First-principles data

gas-phase dissociation AlMe(acac)⁺ → AlMe⁺ + acac, acac: acetylacetonato by ωB97M-V//ωB97X-D3(BJ) (remark: not checked against measurements) -> dissociation energy at 0 K 6.87 eV
the aqueous cleavage of the Si-O bond of Si(OSiH3)2F-OSiH3 (a cluster model of SiO2) by water (helped by ethylenediamine), 3 further explicit waters, etchant at 1 mol/L, associative path by ωB97M-V/SMD//B3LYP-D4 (remark: this method missed its lab check; in ωB97M-V/SMD it lies below a neighboring minimum, so is no barrier from that side) -> relative Gibbs energy of TS2 (hydrogen transfer, 25 °C, separated reactants as zero) 11.0 kJ/mol
an adlayer of atomic I on Si-terminated HfSi(210) (axes b < c < a), 1.07 nm² cell by harmonic free energies on RPBE//rev-vdW-DF2 (remark: not checked against measurements; rough, and ignores reactions) -> equilibrium surface coverage at 200 °C under 10 Pa of I2 5.6 per nm², equilibrium surface coverage at 300 °C under 10 Pa of I2 5.6 per nm², equilibrium surface coverage at 400 °C under 10 Pa of I2 4.7 per nm²
the Mo-terminated A15 Mo3Si(001) / 7 atomic planes of N-terminated rock-salt TiN(111) / Mo-terminated A15 Mo3Si(001) junction, listed from the bottom up, matched at 3:10:3 surface cells, strained by up to 3.9%, close-packed rows parallel by LAK + Landauer transport (remark: the same calculation in r2SCAN missed its lab check on sharp joins of pure metals; an idealized interface; may not be converged; a lower structure may exist) -> specific resistance 3.74 fΩ m², mean electron reflection probability 75.6 %, specific Landauer conductance (per unit area) 0.2020 ×10¹⁵ S/m²
freestanding (100)-oriented nonpolar Pbcn HfO2 thin film with a thickness of 6 cation layers, 4.9 × 5.7 × 5.2 Å cell setting, +1.5% equibiaxial strain, adsorbate-free by one-shot HSE06 on r2SCAN+rVV10 orbitals and geometries (remark: not checked against measurements) -> surface energy γ (mean of both faces, relative to the equally strained crystal) 1.8 J/m2, energy with respect to strain-free monoclinic bulk (P21/c) 646.8 meV per cation, bulk energy difference ΔE (equally strained parent crystal minus unstrained monoclinic P21/c) 71.6 meV per cation
a shorted capacitor of tetragonal (P4mm) KNbO3 (001) between VN(001) electrodes, 17 cation planes thick, ending in NbO2, rock-salt VN strained to fit the film, abrupt single-domain model by HSE06 band edges on the r2SCAN+rVV10 line-up (remark: this method missed its lab check; sensitive to the k-mesh; carriers spilled into the film in r2SCAN+rVV10, so barriers and fields reflect a pinned band edge, not the interface) -> n-type SBH (polarization away from the interface) -0.11 eV, Φn (P pointing toward the interface) -0.14 eV, depth of the valence-band maximum below the electrode Fermi level (P away from the interface) 3.02 eV, hole Schottky barrier height with polarization pointing toward the interface 3.05 eV
OH-covered SiO2 (101) surface (α-cristobalite model) with 4.9 (Si-O)3Si-OH groups per nm², etch step (*NH)3SiF + HCl(g) → (*NH)2SiClF + *NH2 (HCl breaking the Si-N back bond; NH in place of three of the site's O neighbours), periodic surface cell, 1.63 nm² in area by r2SCAN+rVV10 -> ZPVE correction to the adsorption energy before reaction 0.05 eV, ZPVE correction to ΔE_rxn (product relative to separated reactants) 0.15 eV
p(2×1)-O/Mo(110) (0.5 ML, threefold hollow), surface Mo atom (bonded to O and 10 Mo, and to C and Ru of the adsorbate; 1.2 Å below the adsorbate-free surface's top heavy atom; one of 2 alike) beside reacted tricarbonyl(1,3-cyclohexadiene)ruthenium (split into C8H8O2Ru (on Mo and O) and CO (on Mo)), 0.89 nm⁻² coverage by RPBE ΔSCF on r2SCAN+rVV10 geometries (remark: its lab check passed, but had no case like this; other products may be lower) -> EB(Mo 3d5/2) (EF = 0, calibrated to one experimental line) 227.81 eV, ΔBE(Mo 3d5/2) vs. the substrate peak -0.09 eV
gas-phase reaction SiF3Br → SiF2Br + F by a collision-limit estimate on CCSD(T)//PBE0-D3(BJ) (remark: not checked against measurements) -> log10 of the upper-bound first-order rate constant (s⁻¹) in the high-pressure limit at 200 °C -55.6, log10 of the upper-bound first-order rate constant (s⁻¹) in the high-pressure limit at 300 °C -42.8, log10 of the upper-bound first-order rate constant (s⁻¹) in the high-pressure limit at 400 °C -33.7
the Σ33 (225)[1-10] symmetric tilt grain boundary in CsCl-type NiAl by RPBE (remark: not checked against measurements; a lower structure may exist; may depend on the cell's size) -> GB energy 0.842 J/m2
amorphous In-Ga-Zn oxide (In:Ga:Zn = 3:2:1), In atom (bonded to 5 O; 3.53 Å from the defect) at an O vacancy (charge +2; the missing O was bonded to 2 In, 1 Ga and 1 Zn; nearest metals Zn at 2.5 Å, In at 2.8 Å, Ga at 2.8 Å, In at 3.3 Å and In at 3.5 Å) by HSE06 on r2SCAN geometries (remark: such values missed their lab check, which had only other elements; a learned potential made the glass; includes a lasting rearrangement of the glass; the sign means little, as η is near 1) -> quadrupole coupling constant C_Q of ¹¹⁵In 167 MHz
GeSi3 (P-4m2), point defect Nb(Ge), chemically ordered alloy by HSE06 (remark: less sure for a partly filled d or f shell; this method missed its lab check) -> transition level ε(1+/0) measured from the VBM 0.26 eV, transition level ε(1+/0) measured down from the CBM 0.66 eV, transition level ε(0/1−) measured from the VBM 0.52 eV, transition level ε(0/1−) measured down from the CBM 0.41 eV
a-Si3N4 with NH2 and NH surface densities of 4.3 and 4.3 nm⁻², band of the Si-N stretch of NH2 bonded to Si (mixed with the motion of the slab's own bonds; wag of NH2 bonded to Si; 6 modes per cell), computational cell 1.2 nm² in area by r2SCAN+rVV10 (remark: not checked against measurements; one small patch, and a learned potential made the glass) -> IR band intensity per simulation cell (electric field along the surface normal) 120 km/mol
polar orthorhombic Hf0.5Zr0.5O2 with Ti substituting for 6.25% of the cations, in-plane lattice fixed to the polar phase's (111) plane at 0% biaxial strain, most stable orientation of this phase, one Hf15Zr15Ti2O64 special quasirandom structure by r2SCAN+rVV10 (remark: not checked against measurements) -> minimum pseudocubic lattice parameter 5.018 Å, median of the three pseudocubic lattice parameters 5.047 Å, largest of the three pseudocubic cell lengths 5.244 Å
gas-phase electron-impact dissociative ionization TaCl(NH2) + e⁻ → NH2⁺ + TaCl + 2e⁻ by PBE0-D3(BJ)//ωB97X-D3(BJ) (remark: not checked against measurements; a ground state's spin is unsure) -> thermodynamic threshold energy at 0 K 15.75 eV
SiH2Cl2 adsorbate on Si(111) with a complete Si–Cl termination layer, molecular adsorption, coverage 0.87 nm⁻² by ωB97M-V//r2SCAN+rVV10 (remark: not checked against measurements) -> Ead (negative values indicate attraction to the surface) -0.28 eV
amorphous mixed oxide of indium, gallium and zinc in the atomic proportions 5:1:6, Zn atom (neighbours O at 1.97, 1.97, 1.98 and 2.11 Å; nearest metal Zn at 2.79 Å; 2.51 Å from the defect) at an O vacancy (charge +2; the missing O was bonded to 1 In and 3 Zn; nearest metals Zn at 1.8 Å, Zn at 2.4 Å, Zn at 2.5 Å, Zn at 2.9 Å and In at 3.2 Å) by LAK on r2SCAN geometries (remark: such values missed their lab check; a learned potential made the glass) -> ⁶⁷Zn quadrupolar coupling constant C_Q 21.1 MHz, quadrupole asymmetry parameter η 0.64
4-layer stack of H-MoTe2 in AbA BcB CbC BaB stacking, sites labeled bottom to top, uppercase for anions and lowercase for cations by r2SCAN+rVV10 -> interlayer distance between the facing atomic planes of layers 1 and 2 from the bottom 3.567 Å, interlayer distance between the facing atomic planes of layers 2 and 3 from the bottom 3.523 Å, interlayer distance between the facing atomic planes of layers 3 and 4 from the bottom 3.570 Å
CCHC(CC)CHCHCC on O/Ru(0001) at an O precoverage of 7.9 atoms/nm², slab area 1.02 × 10⁻¹⁴ cm² per cell by rev-vdW-DF2 -> shortest C–Ru bond length between adsorbate and surface 1.94 Å, longest carbon-carbon bond length in the adsorbate 1.48 Å
coherently strained Mo film on bare TaC(100) by PBEsol (remark: the same calculation in r2SCAN+rVV10 missed its lab check on wetting) -> layer 1 addition energy per atom, relative to the equilibrium bulk metal (negative: wets) 1.36 eV, differential formation energy per atom of monolayer 2 (reference: unstrained bulk metal) -0.44 eV, differential formation energy per atom of monolayer 3 (reference: unstrained bulk metal) 0.24 eV, energy per unit area to cover the bare substrate with one monolayer taken from the bulk metal 2.19 J/m2, adsorption energy per atom of the first monolayer, free-atom reference (positive = exothermic) 5.76 eV
gaseous Zr(NEt2)⁺, triplet, rearranged, cation of: (diethylamido)zirconium by ωB97X-D3(BJ) -> Hirshfeld charge q(Zr) 0.80 e, Hirshfeld atomic spin population of zirconium 1.91
lone silver atom on a free-standing one-layer 1H-MoS2 membrane with one vacant S column (two S atoms missing) by r2SCAN+rVV10 (remark: this method missed its lab check) -> −ΔE_ads at the most stable site, relative to the free atom 2.54 eV, ΔETS for atom permeation, referenced to the gas-phase atom 1.73 eV, formation energy at the most stable site, referenced to bulk Ag 0.63 eV, E_f of the penetration transition state (μ_Ag = bulk Ag) 4.90 eV, energy of the lowest-energy site referenced to the adatom on the pristine sheet -1.67 eV, ETS for penetration vs. adatom on the pristine sheet 2.60 eV
gas-phase dissociative electron attachment e⁻ + SnH(OMe)3 → SnH(OMe)2 + OCH3⁻ by PBE0-D3(BJ)//ωB97X-D3(BJ) (remark: not checked against measurements) -> thermodynamic threshold energy at 0 K 1.65 eV
layered hexagonal (held flat) AlN with Yb on 16.7% of the cation sites, stress-free, one quasi-random Al40Yb8N48 cell by r2SCAN+rVV10 -> volume per cation site 21.50 Å3, axial ratio c/a 1.278
a regular Si-O bond near the interface of HfO2/SiO2 on Si(001), 1.7 Å into the amorphous SiO2 from interface 1, the upper (001) face of Si against SiO2, total charge 0, reaction: among the atoms of Si-O + H2O, a step that breaks Hf-O and O-H and forms O-H and Si-O by r2SCAN+rVV10 + transition-state theory with a kT/h prefactor (remark: one path at one site in one model; a more direct path may be much lower; not checked against measurements) -> log10 kf (kf in s⁻¹, ZPE-corrected) at 125 °C -24.3, log10 kf (kf in s⁻¹, ZPE-corrected) at 400 °C -8.9, log10 k_−1 (k_−1 in s⁻¹, reverse step, ZPE-corrected) at 125 °C 5.6, log10 k_−1 (k_−1 in s⁻¹, reverse step, ZPE-corrected) at 400 °C 8.8
Ru(0001) (bare) versus SiOCH, represented by methylated amorphous SiO2 with 2.8 Si–CH3 and 1.4 OH per nm², initial uptake of (1-ethyl-1,4-cyclohexadiene)(ethylbenzene)ruthenium after the inhibitor butanal (100 Pa; a layer with a one-molecule gap in each cell wherever it stays), precursor partial pressure 10 Pa by transition-state theory on rev-vdW-DF2//r2SCAN+rVV10 (no better than guessing on published processes) (remark: this method missed its lab check on sticking probabilities; first steps on ideal surfaces, not a film's selectivity; one patch of a glass that a learned potential made; the limits are for a further step that takes 1 s or no time; the slab may have a lower form; this approach missed its lab check on selectivity; uptake on Ru(0001) is rough; uptake on SiOCH may be too low) -> lower bound on the uptake rate on Ru(0001) relative to that on SiOCH at 150 °C, as log10 -3.2, lower bound on the uptake rate on Ru(0001) relative to that on SiOCH at 250 °C, as log10 -2.1, lower bound on the uptake rate on Ru(0001) relative to that on SiOCH at 350 °C, as log10 -1.4, upper bound on log10 of the uptake-rate ratio, Ru(0001) to SiOCH, at 150 °C -0.7, upper bound on log10 of the uptake-rate ratio, Ru(0001) to SiOCH, at 250 °C 2.5, upper bound on log10 of the uptake-rate ratio, Ru(0001) to SiOCH, at 350 °C 3.9
Al_N in the TiN(001)–m-ZrO2(010)–TiN(001) capacitor stack with 5.5 surplus O per nm², 2.0 Å from the outermost electrode plane at interface 1, site bonded to 5 Ti, 9.2×10¹³ cm⁻² by r2SCAN (remark: one site in one model; the defect moves or rebonds away from this site; includes another atom's leaving its site; only its sign was checked against measurements) -> Δφbn (positive if EWF rises) -0.37 eV
Nb(CH3)(ads) + H(ads) → Nb(ads) + CH4(ads) on Si-terminated NbSi2(10-12) by harmonic transition-state theory on optB88-vdW//rev-vdW-DF2 (remark: the same calculation in rev-vdW-DF2 missed its lab check on barriers; the surface itself rearranges; the saddle is only one stage's, and another may be higher; DFT didn't follow the whole path) -> base-10 logarithm of the per-site forward rate constant in s⁻¹ at 200 °C and unit coverages 3.4, base-10 logarithm of the per-site forward rate constant in s⁻¹ at 300 °C and unit coverages 5.0, base-10 logarithm of the per-site forward rate constant in s⁻¹ at 400 °C and unit coverages 6.1, log10 of the reverse rate constant in s⁻¹ at 300 °C, per site at unit coverages 6.8
N_O defect in a-In-Ga-Zn-O with a cation ratio of In:Ga:Zn = 4:2:3, O site, bond lengths before defect formation: 1.80 Å to Ga, 1.89 Å to Zn, 2.14 Å to In, εF at CBM, vs. ½N2 and ½O2 by r2SCAN (remark: a learned potential made the glass; not checked against measurements, and a related check on crystals missed; one site in one model) -> E^f (q = +1) 5.30 eV, E^f (q = -1) 3.94 eV
gas-phase dissociative electron attachment e⁻ + TiMeCl3 → TiMeCl2 + Cl⁻ by B2GP-PLYP-D3(BJ)//ωB97X-D3(BJ) (remark: not checked against measurements) -> thermodynamic threshold energy at 0 K 0.82 eV
bare α-Al2O3(0001), etch step *OH + *OH → *O + H2O(g) (H2O forming from OH and a neighbouring OH; once the site has reacted with 2 HBr), 1.37 nm² cell by r2SCAN+rVV10 -> O-H distance at the transition state (a bond that the reaction forms) 0.99 Å, scissile O–H bond length in the transition structure 1.96 Å, O-Al distance at the transition state (a bond that the reaction breaks, shortest of 3) 1.98 Å, O-Al distance at the transition state (a bond that the reaction breaks, longest of 3) 2.99 Å
TiSi2 (Fddd), Si on Ti's site, with a the shortest axis and c the longest by PBEsol + dilute-defect thermodynamics with r2SCAN vibrations (remark: not checked against measurements) -> log₁₀ of the thermal-equilibrium defect concentration per lattice site at 400 °C at exact stoichiometry -18.2, log10 ceq (per lattice site) at 400 °C, Si-rich by 0.2 at.% -2.7, log10 ceq (per lattice site) at 400 °C, Ti-rich by 0.2 at.% -32.8